{"formula": "W2MoS6", "case": "neutral tungsten vacancy (site 1 of 2) in a sheet, 27-atom simulation cell", "xc": "GGA-PBE", "work function [eV]": 5.5}
{"formula": "rhombohedral RuIr (11-20) surface", "sg": "R-3m, #166", "case": "t_film = 5.4 Å", "xc": "GGA-PBE", "work function [eV]": 4.8}
{"formula": "CuAl2-type CrSb2 (1 0 1) surface", "case": "t_film = 8.5 Å", "xc": "r²SCAN", "remark": "doubtful", "work function [eV]": 4.4}
{"formula": "tetragonal CoPtAl2 (1 1 0) surface", "sg": "P4/mmm, #123", "case": "t_film = 4.2 Å", "xc": "DFT-LDA", "remark": "doubtful", "work function [eV]": 5.1}